Computed values

When trigonal VYCsBr₆ (space group P312) is calculated with r2SCAN+U+rVV10, the mean V spin magnetic moment including the spin polarization it induces is 3 Bohr magnetons.